First-principles data

Q: What does LAK on r2SCAN geometries give for a Ga atom (bonded to 4 O at 1.83 to 1.87 Å) in low-density a-InGaZnO4 model with ρ = 5.24 g·cm⁻³ (melt-quench model no. 4, without defects) (remark: such values missed their lab check; a learned potential made the glass)?
A: The quadrupole coupling C_Q of ⁷¹Ga is 12.0 MHz.

Task: estimate the LAK on r2SCAN geometries result for a Ga atom (bonded to 4 O at 1.81 to 1.87 Å) (the lower in coupling of 2 such) in amorphous Ga2O3 (defect-free, quenched sample 1) (remark: such values missed their lab check; a learned potential made the glass).
Answer: quadrupole coupling C_Q of ⁷¹Ga -17.2 MHz

Task: estimate the LAK on r2SCAN geometries result for a Ga atom (bonded to 4 O at 1.79 to 1.92 Å) in amorphous indium gallium zinc oxide with an atomic ratio of In:Ga:Zn = 2:2:1 (melt-quench model no. 2, without defects) (remark: such values missed their lab check; a learned potential made the glass).
Answer: quadrupole coupling C_Q of ⁷¹Ga -22.3 MHz